Calculated properties

[r²SCAN+rVV10] C54-TiSi2(001), restructured from the clean surface, after adsorbing 7.7 S per nm², 1.57 nm² cell (remark: a rebuilt layer, which a real surface needn't reach; from a provisional projection): average ICOHP of intact back bonds to Si and Ti before modification, for surface Ti that bonds to 2 added S = -1.98 eV, average ICOHP of intact back bonds to Si and Ti after modification, for surface Ti bonded to 2 added S = -1.59 eV